First-principles data

We ran SevenNet-0 (machine-learned potential) on CsNaZnS2 (C2/c) and found that its frequency of the lowest Γ-point optical mode (negative values denote imaginary frequencies) is 36.55 cm⁻¹.
We ran DFT (PBEsol) on LaCr2Si2C (P4/mmm) (+0.5% uniaxial strain along [001]) and found that its frequency of the lowest Γ-point optical mode (negative values denote imaginary frequencies) is 164.6 cm⁻¹.
We ran PET-OMat-S (machine-learned potential) on ordered AlP0.75As0.25 (I-42m) and found that its frequency of the lowest Γ-point optical mode (negative values denote imaginary frequencies) is 124.5 cm⁻¹, its isotropic average of the lattice thermal conductivity tensor at 300 K is 40.72 W/(m K), its κ_L (⊥ c, 300 K) is 42.08 W/(m K), its κ_L,c(300 K) is 38.00 W/(m K) and its isotropic average of the lattice thermal conductivity tensor at 300 K in the absence of isotopic disorder is 40.72 W/(m K).
We ran DFT (PBEsol) on MgZr2Rh (P4mm) (+0.5% uniaxial strain along [110]) and found that its frequency of the lowest Γ-point optical mode (negative values denote imaginary frequencies) is 127.0 cm⁻¹.
We ran DFT (r2SCAN) on chalcopyrite CuTlSe2 and found that its frequency of the lowest Γ-point optical mode (negative values denote imaginary frequencies) is 45.31 cm⁻¹.
We ran DFT (LDA) on ordered Ga0.75Al0.25As0.5Sb0.5 (P3m1) and found that its frequency of the lowest Γ-point optical mode (negative values denote imaginary frequencies) is 37.07 cm⁻¹.
When Ba2SiF8 (C2/m) is calculated with SevenNet-0 (machine-learned potential), the frequency of the lowest Γ-point optical mode (negative values denote imaginary frequencies) is 56.61 cm⁻¹.
When O (P4_2/mnm) is calculated with DFT (LDA), the frequency of the lowest Γ-point optical mode (negative values denote imaginary frequencies) is 70.95 cm⁻¹.
When CdIn2SiO6 (R3) ((0001) biaxial strain, ε = +2.25%) is calculated with DFT (r2SCAN), the frequency of the lowest Γ-point optical mode (negative values denote imaginary frequencies) is 97.21 cm⁻¹, the average high-frequency dielectric constant is 4.349, the n_∞ (orientational average) is 2.086 and the birefringence (n_e − n_o) is -0.083.
When HfZrPdZn (P4mm) is calculated with DFT (PBEsol), the frequency of the lowest Γ-point optical mode (negative values denote imaginary frequencies) is 93.09 cm⁻¹.
We ran PET-OMAD-S (machine-learned potential) on SnCd5S2Te4 (Cm) (in the unit cell of SnGe5S2Te4) and found that its frequency of the lowest Γ-point optical mode (negative values denote imaginary frequencies) is 23.18 cm⁻¹.
We ran HSE06+D3(BJ) on AsOF (Pna2_1) (+2% [001] uniaxial strain) and found that its frequency of the lowest Γ-point optical mode (negative values denote imaginary frequencies) is 49.65 cm⁻¹.